Simulation summary

Calculations on the Ca-La-Ir compound CaLa5Ir4 [C2/m, no. 12] with r2SCAN yield a DOS at EF with SOC of 0.46 per eV per atom and a cohesive energy Ec including the spin-orbit interaction of 5.32 eV/atom.
Calculations on scandium bismuth arsenide (Sc5Bi2As2) [Cmce, no. 64] with r2SCAN yield a DOS at EF with SOC of 0.59 per eV per atom.
With r2SCAN, we obtain for the Rh-Zn-Sn compound Rh6Zn5Sn [Cmmm, no. 65] a DOS at EF with SOC of 0.34 per eV per atom.
Calculations on the Sr-La-Ni-Sn compound SrLaNi2Sn4 [Amm2, no. 38] with r2SCAN yield a DOS at EF with SOC of 0.44 per eV per atom.
With r2SCAN, we obtain for the Pd-Pt-Zn compound Pd12PtZn3 [P4/mmm, no. 123] a DOS at EF with SOC of 1.20 per eV per atom.
Calculations on Ti2SiAsTe2 [P-4m2, no. 115] with r2SCAN+rVV10 yield a DOS at EF with SOC of 0.33 per eV per atom.
Calculations on the Ta-Nb-Mo compound Ta4Nb3Mo2 [P-1, no. 2] with r2SCAN yield a DOS at EF with SOC of 1.03 per eV per atom.
With r2SCAN+rVV10, we obtain for niobium telluride (NbTe2) [P6_3/mmc, no. 194] a DOS at EF with SOC of 0.36 per eV per atom.